DFT (PBEsol) predicts that Fe11Si (#65) has a cell volume per atom of 10.8 Å3/atom.
HSE06 hybrid DFT predicts that BaF6MgPb (#63) has a mean interatomic distance between lead and its 12 nearest neighbouring atoms of 2.896 Å.
HSE06 hybrid DFT gives Nb substituting for Ta in Ta2RhC (R-3m) (1 in 14) a N(E) within ~0.4 eV of EF of 0.384 states/eV per atom.
HSE06+D3 gives a free-standing 2D crystal of AlCl6In (#5) (4 layers) a calculated lowest direct band-gap energy E_dir of 5.425 eV.
r2SCAN meta-GGA gives Sc2ZnAl3 (P63/mmc) a ΔHf of -0.51 eV atom⁻¹.
HSEsol predicts that the (110) face of GeRh2Zn (#123) (4.2 Å film) (remark: doubtful: it includes the strain energy of another functional's geometry) has a surface formation energy of 1.74 J/m2.
HSE12s predicts that the (100) surface of MgNi2Si2 (I4/mmm) (9.5 Å film) has a WF of 4.56 eV.
r2SCAN meta-GGA predicts that the (101) surface of IrPt4Ni5 (P4/mmm) (10.6 Å film) has a surface formation energy of 2.19 J/m2.
r2SCAN meta-GGA predicts that the (110) face of In2TaTi3 (#123) (9.3 Å film) has a mean distance to the closest neighbouring atom of 2.803 Å, a film thickness measured between the outermost atomic centers of 7.372 Å and a minimum nearest-neighbour distance of 2.670 Å.
B3PW91 gives GeSSe5Sn2 (#8) a calculated bandgap energy of 1.57 eV.
r2SCAN meta-GGA gives the (100) surface of TiPd5Cu2 (I4/mmm) (3.9 Å film) a WF of 4.77 eV.
HISS gives a neutral vacant S site (Va_S) (next to 2 Pt and 1 Ti) in PtS6SnTi (#8) (27-atom cell) a calculated width of the largest electronic gap close to EF of 0.958 eV and a calculated ε(lowest unoccupied) − ε(highest occupied) of 0.958 eV.
r2SCAN meta-GGA gives the (100) face of SnTe5 (#10) (21.9 Å film) a mean distance to the closest neighbouring atom of 2.942 Å, a film thickness measured between the outermost atomic centers of 20.42 Å and a minimum nearest-neighbour distance of 2.804 Å.
PET-OMat-S (machine-learned potential) predicts that Co3Fe8MnNi4 (#99) has a bulk modulus of 134 GPa.
r2SCAN+rVV10 predicts that a neutral vacant Te site (Va_Te) in Mo2SSe2Te (#156) (24-atom cell, from the pure elements) has a formation energy of 2.01 eV.
HSE12+SOC predicts that a substitutional Ge impurity at the P site (Ge_P) (next to 3 Al and 1 In) in Al5InN3P3 (#156) (1 in 12) has a N(E) within ~0.4 eV of EF of 0.059 states/eV per atom.
SevenNet-0 (machine-learned potential) predicts that Mg3Pt7 (C2/m) has a minimum optical phonon frequency ω_min at the Γ point (imaginary modes negative) of 50.18 cm⁻¹.
DFT (PBEsol) predicts that the (001) face of Pd2Ti (#139) (8.6 Å film) has a N(E) within ~0.2 eV of EF of 1.007 states/eV per atom.
r2SCAN+SOC predicts that Nb2Ta9V3 (#1) (remark: doubtful: it includes the strain energy of another functional's geometry) has an enthalpy of mixing ΔH_mix from the R-3 end members Ta6Nb and V6Nb of 25.97 meV/atom.
r2SCAN meta-GGA gives a neutral vacant C site (Va_C) (next to 1 Hf, 3 Nb and 2 W) in C4HfNb4W (#2) (30-atom cell, from the pure elements) a formation energy of 1.22 eV.
r2SCAN meta-GGA predicts that a neutral vacant Pt site (Va_Pt) in NiPt2Si3Ti3 (#44) (36-atom cell, from the pure elements) has a formation energy of 3.47 eV.
MACE-MPA-0 (machine-learned potential) gives Ga2N7Sc5 (#12) a cell volume per atom of 11.0 Å3/atom.
DFT (PBEsol) gives SrNiGeN (P4/nmm) a ΔHf of -0.63 eV atom⁻¹.
MACE-MPA-0 (machine-learned potential) predicts that the (010) face of AgCa2GaN (#11) (7.2 Å film) has a surface formation energy of 0.79 J/m2.